{"compound": "VGeO4", "space_group": "I4_1md", "method": "hybrid DFT (HSE06)", "mean atomic volume [Å^3/atom]": 9}
{"compound": "InSb5Se4Te5", "system": "neutral Sb-on-Se antisite defect (site 1 of 4) in a sheet, cell size N_atoms = 30", "method": "optB88-vdW", "remark": "doubtful", "workfunction [eV]": 5.1}
{"compound": "(101) W5Ir4Ni surface", "space_group": "P4/mmm", "system": "10.8 Å thick layer", "method": "DFT-LDA", "average DOS within approximately ±0.2 eV of the Fermi level [states/eV per atom]": 0.785}
{"compound": "K4AgAuP2", "space_group": "C2/m", "system": "neutral Au self-interstitial, 32-atom supercell, elemental reference states", "method": "hybrid DFT (HSE06)", "remark": "doubtful: it includes the strain energy of another functional's geometry", "defect formation enthalpy ΔHf [eV]": 1.8}
{"compound": "(010) Y6In5Ga surface", "space_group": "Cmmm", "system": "15.6 Å thick layer", "method": "hybrid DFT (HSE06)", "calculated energy band gap [eV]": 0.0}
{"compound": "Sn3Si2", "space_group": "Cm", "system": "neutral Sn vacancy (site 5 of 6), cell size N_atoms = 30", "method": "DFT (PBEsol)", "average DOS within approximately ±0.4 eV of the Fermi level [states/eV per atom]": 0.259}
{"compound": "BaMgZn2Al2", "space_group": "P-3m1", "system": "In on the Zn site, on 1 of 8 sublattice sites", "method": "DFT (PBEsol)", "average DOS within approximately ±0.4 eV of the Fermi level [states/eV per atom]": 0.466}
{"compound": "Ba2SiS4", "space_group": "Ama2", "system": "Sb on the Si site, on 1 of 4 sublattice sites", "method": "DFT (r2SCAN)", "ΔE_sub [eV]": 2.7}
{"compound": "Sr2Pd2Bi3", "space_group": "C2/m", "method": "hybrid DFT (HSE06)", "calculated energy band gap [eV]": 0.0}
{"compound": "LaIr2SnSb", "space_group": "P4/nmm", "method": "DFT (r2SCAN)", "mean atomic volume [Å^3/atom]": 22}
{"compound": "C15 ScCo2", "system": "neutral Co vacancy, cell size N_atoms = 24", "method": "HSEsol", "remark": "doubtful: the cells may be in different spin or electronic states, so their differences needn't come from the stated change", "average DOS within approximately ±0.4 eV of the Fermi level [states/eV per atom]": 0.407, "spin polarization around the Fermi energy [%]": -14.08, "net spin magnetization integrated over the cell [μB]": 17.37, "maximum spin magnetic moment on a single atom [μB]": 1.833}
{"compound": "LaZr2Ir2", "space_group": "I4/mmm", "system": "(100) surface, 9.0 Å film", "method": "DFT (r2SCAN)", "workfunction [eV]": 3.6}
{"compound": "SnGe3", "space_group": "C2", "system": "(100) surface, 16.7 Å film, hydrogen-capped", "method": "HISS", "calculated min. direct gap [eV]": 1.311}
{"compound": "(11-20) Hg3ZnSe2Te2 surface", "space_group": "R3m", "system": "11.0 Å thick layer", "method": "DFT (r2SCAN)", "nearest-neighbor distance averaged over all atoms [Å]": 2.614, "geometric slab thickness excluding atomic radii [Å]": 9.681, "closest atom–atom distance [Å]": 2.425}
{"compound": "Nb12AlSi5C6", "space_group": "P-62m", "method": "DFT (PBEsol)", "E_mix (ref. Nb2AlC and Nb2SiC, both P63/mmc) [meV/atom]": 5.555}
{"compound": "Cd2HgZnTe4", "space_group": "Pmm2", "system": "neutral Cd vacancy, 32-atom cell, from the pure elements", "method": "PET-OMAD-S (machine-learned potential)", "defect formation enthalpy ΔHf [eV]": 2.0}
{"compound": "Na2TaNbSe3Te", "space_group": "Cm", "method": "DFT (PBEsol)", "enthalpy of formation [eV atom⁻¹]": -0.9}
{"compound": "HfTiSnS6", "system": "neutral Ti-on-Hf antisite defect in a sheet, 36-atom supercell, elemental reference states", "method": "DFT (r2SCAN)", "remark": "doubtful: it includes the strain energy of another functional's geometry", "defect formation enthalpy ΔHf [eV]": 1.0}
{"compound": "Co2PtTe6", "space_group": "P-31m", "method": "PET-OMat-S (machine-learned potential)", "elastic constant C44 [GPa]": 14.78, "Poisson's ratio (Voigt–Reuss–Hill average)": 0.307, "longitudinal sound velocity vl (polycrystalline) [km/s]": 2.926, "polycrystalline transverse sound velocity [km/s]": 1.543, "θD from the mean sound velocity [K]": 177.7}
{"compound": "W3Si5C8", "space_group": "Cm", "system": "Ga on the Si site (site 5 of 5), on 1 of 10 sublattice sites", "method": "DFT (r2SCAN)", "ΔE_sub [eV]": 1.3}
{"compound": "(11-20) CdAl4As4Se surface", "space_group": "R3m", "system": "6.1 Å thick layer", "method": "DFT (r2SCAN)", "electron affinity (EA) [eV]": 4.7}
{"compound": "Hf2Ti2SSe7", "space_group": "P3m1", "system": "neutral Ti-on-Hf antisite defect (next to 3 S and 3 Se), cell size N_atoms = 36", "method": "r²SCAN+D3(BJ)", "average DOS within approximately ±0.4 eV of the Fermi level [states/eV per atom]": 0.224}
{"compound": "RuIrCu2Al8", "space_group": "C222", "system": "Zn on the Al site (next to 11 Al, 2 Cu, 1 Ir and 1 Ru), on 1 of 24 sublattice sites", "method": "hybrid DFT (HSE06)", "average DOS within approximately ±0.4 eV of the Fermi level [states/eV per atom]": 0.304}
{"compound": "(100) CaCo2P2 surface", "space_group": "I4/mmm", "system": "7.6 Å thick layer", "method": "DFT (PBEsol)", "workfunction [eV]": 4.2}